Calculated properties

scission of a ring bond in cyclo[CCCH(O)CHCHCH]*, yielding CHCHCHCCCHO*, on Mo(110) / harmonic transition-state theory on RPBE//rev-vdW-DF2 / base-10 logarithm of the forward reaction rate constant in s⁻¹ at 200 °C 4.4 / base-10 logarithm of the forward reaction rate constant in s⁻¹ at 300 °C 6.0 / base-10 logarithm of the forward reaction rate constant in s⁻¹ at 400 °C 7.1 / log10(k_rev/s⁻¹) at 300 °C -1.6
elementary step cyclo[C(C(CH₂)₂)CH(O)CHC(CH)CHCH]* -> cyclo[C(C(CH₂)₂)CH(O)CHC(C)CHCH]* + H* on the Ru(0001) surface / harmonic transition-state theory on optB88-vdW//rev-vdW-DF2 (remark: the same calculation in rev-vdW-DF2 missed its lab check on barriers) / base-10 logarithm of the forward reaction rate constant in s⁻¹ at 200 °C 10.1 / base-10 logarithm of the forward reaction rate constant in s⁻¹ at 300 °C 10.7 / base-10 logarithm of the forward reaction rate constant in s⁻¹ at 400 °C 11.1 / 300 °C reverse rate constant per site at unit coverages, log10(k/s⁻¹) 8.0